DFT results

## a-InZnO (In:Zn = 2:1), In atom (bonded to 6 O; 2.71 Å from the defect) at interstitial H (charge +1; as a hydroxyl; nearest metals In at 2.7 Å, In at 2.8 Å, Zn at 2.8 Å, In at 2.9 Å and In at 3.1 Å)
r²SCAN results
remark: not checked against measurements; a learned potential made the glass; without the cell's charged background, about 0.2 eV higher per unit of positive charge; with the core hole its sign may differ
initial-state In 1s binding-energy shift (relative to its element's mean in the defect-free film): 0.16 eV
initial-state In 1s binding-energy shift (relative to the same atom without the defect): 0.07 eV

## adsorption of NH2 on InP(100)-(2×2) with P–P dimers, each bonded to one H, coverage 0.72 per nm², reacted: NH3 (with H from the surface, unbound)
rev-vdW-DF2//r²SCAN+rVV10 results
remark: not checked against measurements; other products may be lower
reactive adsorption energy from the gas (negative if exothermic): -2.10 eV

## GaF3(01-12) with an extra GaF3 formula unit, reaction Ga(PMe3)* + 3 F* → GaF3(PMe3)(g) at the added Ga atom (originally bonded to 6 F), 2.01 nm² cell
RPBE//r²SCAN+rVV10 results
remark: not checked against measurements; a state may be metastable
desorption energy of the etch product: 1.13 eV

## sinoite (Si2N2O), substitutional boron impurity at the silicon site paired with a substitutional carbon impurity at the nitrogen site, charge -1, spin 1/2, about C1 symmetry, nucleus: O with 1 B at 1.49 Å and 1 Si at 1.59 Å, 2.56 Å from the atom with the most spin
r²SCAN on HSE06 geometries results
remark: in a test radical the isotropic part was over 25% off the all-electron value
isotropic ¹⁷O hyperfine coupling a: -15.1 MHz
axial ¹⁷O hyperfine coupling b (A∥ = a + 2b): -5.09 MHz

## monoclinic P21/c Hf0.5Zr0.5O2 with 6.25% cation-site Ag doping and 4.69% of O sites vacant for charge compensation, stress-free, one quasi-random Hf15Zr15Ag2O61 cell
r²SCAN+rVV10 results
monoclinic angle: 99.2 degrees
volume per cation site: 34.81 Å³

## (001)-oriented Si with an otherwise H-saturated 2×1 surface reconstruction, reaction GeH3SiH3(g) → GeH3* + SiH3* (dissociative adsorption) at the two atoms of one dimer (bare Si and bare Si), 2.36 nm² cell
r²SCAN+rVV10 results
remark: this method missed its lab check on barriers; a lower path may exist
activation barrier (from the adsorbed state): 0.87 eV
transition-state energy (relative to the separated reactants): 0.33 eV
reverse barrier: 3.04 eV
overall barrier (largest rise from any state to a later one): 0.87 eV

## post-reaction complex of the ligand exchange ScBr3 + In(CH3)3 → Sc(CH3)Br2 + In(CH3)2Br in the gas phase, singlet
ωB97X-D3(BJ) results
Sc-Br distance (bond that the reaction breaks): 2.57 Å
Sc-Br Mayer bond order (bond that the reaction breaks): 0.67
In-C distance (bond that the reaction breaks): 5.29 Å
In-C Mayer bond order (bond that the reaction breaks): 0.00
Sc-C distance (bond that the reaction forms): 2.13 Å
Sc-C Mayer bond order (bond that the reaction forms): 1.15

## ordered Ga0.75Al0.25P (space group P-43m), magnesium interstitial defect, an ordered alloy, with the pure elements as reservoirs
HSE06 results
remark: a lower state may be missing; not checked against measurements
formation energy with Fermi level in mid gap: 1.66 eV
most stable charge with Fermi level in mid gap: 2 e
formation energy with Fermi level at valence band top (charge +2): -0.63 eV
formation energy with Fermi level at valence band top (charge 0): 2.96 eV

## SrF2 (space group Fm-3m), fluorite-type structure, in shear on (001) along [110], other stresses relaxed
HSE06 on r²SCAN geometries results
remark: past the first instability in r2SCAN; on a coarse k-mesh that may miss the band edges
band gap (at r2SCAN's highest stress): 8.78 eV

## Ga dangling bond (backed by three As) with added OH near the interface of Al2O3 on In0.5Ga0.5As(110), 1.1 Å into the In0.5Ga0.5As from interface 1, the upper (110) face of In0.5Ga0.5As against Al2O3
HISS results
remark: one site in one model; the site was built around H, so may be tight; a lower structure may be missing; the passivant also bonds to other atoms; not checked against measurements
passivation reaction energy (negative if exothermic) exchanging atoms with O2 molecules and H2 molecules (Fermi level at mid-gap of In0.5Ga0.5As): -3.72 eV
passivation reaction energy (negative if exothermic) from H2O, releasing 1/2 H2 (Fermi level at mid-gap of In0.5Ga0.5As): -0.96 eV

## SiH2I2(ads) → SiHI2(ads) + H(ads) on Si-terminated NiSi2(111), PF3-precovered at 1.7 nm⁻², 1.15 nm² cell
r²SCAN+rVV10//rev-vdW-DF2 results
remark: not checked against measurements; an adsorbed state may be short-lived
reaction energy (each species adsorbed separately): -1.22 eV

## amorphous Ga2O3, O atom (neighbours Ga at 1.88 Å (which has 4 O), Ga at 1.93 Å (4 O), Ga at 1.94 Å (5 O); 2.36 Å from the defect) at an O vacancy (charge 0; the missing O was bonded to 3 Ga; nearest metals Ga at 1.5 Å, Ga at 1.6 Å, Ga at 2.1 Å, Ga at 3.2 Å and Ga at 3.4 Å), 1 eV broadening, energy scale calibrated to ZnO's measured peak
r²SCAN with a full core hole results
remark: not checked against measurements; a learned potential made the glass
peak cross-section of the O K-edge absorption (1st of 4 peaks): 0.91 Mb
peak cross-section of the O K-edge absorption (2nd of 4 peaks): 0.84 Mb
peak cross-section of the O K-edge absorption (3rd of 4 peaks): 0.92 Mb
peak cross-section of the O K-edge absorption (4th of 4 peaks): 0.80 Mb